* monoclinic MgHgZn3S5 (space group Cm, monoclinic), neutral missing sulfur atom (next to 4 Zn), relative to the pure elements, supercell of 30 atoms: DFT (PBEsol) formation enthalpy 3.7 eV
* FePtNi6 (space group P4/mmm), neutral Fe-on-Ni antisite (next to 8 Ni and 4 Pt), 32-atom cell, from the pure elements: r2SCAN meta-GGA (remark: doubtful: it includes the strain energy of another functional's geometry) formation enthalpy -0.3 eV
* trigonal In2GaAlP4 (space group P3m1, trigonal), neutral missing phosphorus atom (next to 3 Al and 1 In), relative to the pure elements, supercell of 32 atoms: DFT (PBEsol) formation enthalpy 3.4 eV
* rhombohedral Mg2Zn3O5 (space group R3m, rhombohedral), neutral missing oxygen atom (site 4 of 5), relative to the pure elements, supercell of 30 atoms: r2SCAN meta-GGA formation enthalpy 4.7 eV
* rhombohedral GaAl3O6 (space group R3, rhombohedral), neutral interstitial lithium, relative to the pure elements, supercell of 40 atoms: r2SCAN meta-GGA formation enthalpy 2.8 eV
* rhombohedral B2AsSb (space group R3m, rhombohedral), neutral missing antimony atom, relative to the pure elements, supercell of 28 atoms: revPBE (remark: doubtful: it includes the strain energy of another functional's geometry) formation enthalpy 4.3 eV
* Ga3AlAs4 (space group Amm2), neutral As vacancy (next to 2 Al and 2 Ga), 32-atom cell, from the pure elements: DFT (PBEsol) (remark: doubtful) formation enthalpy 3.5 eV
* trigonal TiSnSe4 (space group P-3m1, trigonal), neutral missing titanium atom, relative to the pure elements, supercell of 24 atoms: PBE+D3(BJ) formation enthalpy 5.0 eV
* rhombohedral MgZn4SSe4 (space group R3m, rhombohedral), neutral missing selenium atom (site 3 of 4), relative to the pure elements, supercell of 30 atoms: r2SCAN meta-GGA formation enthalpy 4.0 eV
* rhombohedral GeSiC2 (space group R3m, rhombohedral), neutral germanium on the carbon site (next to 1 Ge and 3 Si), relative to the pure elements, supercell of 28 atoms: DFT (PBE) formation enthalpy 3.1 eV
* trigonal PtCuAl3 (space group P3m1, trigonal), neutral aluminum on the platinum site, relative to the pure elements, supercell of 30 atoms: MACE-MPA-0 (machine-learned potential) formation enthalpy 3.3 eV
* monoclinic InAlBN3 (space group Cm, monoclinic), neutral aluminum on the indium site (site 2 of 2), relative to the pure elements, supercell of 36 atoms: PET-OMat-S (machine-learned potential) formation enthalpy -3.0 eV
* trigonal MoVS2Se2 (space group P3m1, trigonal), neutral missing molybdenum atom, relative to the pure elements, supercell of 24 atoms: PET-OMat-S (machine-learned potential) (remark: doubtful: it includes the strain energy of another functional's geometry) formation enthalpy 5.4 eV
* tetragonal InB5Al2N8 (space group I-4m2, tetragonal), neutral indium on the aluminum site, relative to the pure elements, supercell of 32 atoms: DFT-LDA (remark: doubtful: it includes the strain energy of another functional's geometry) formation enthalpy 4.8 eV
* monoclinic InGa2As3 (space group Cm, monoclinic), neutral missing gallium atom, relative to the pure elements, supercell of 30 atoms: SCAN (remark: doubtful: it includes the strain energy of another functional's geometry) formation enthalpy 3.9 eV
* FeCo2NiB4 (space group Amm2), neutral N interstitial, 24-atom cell, from the pure elements: SevenNet-l3i5 (machine-learned potential) formation enthalpy 2.1 eV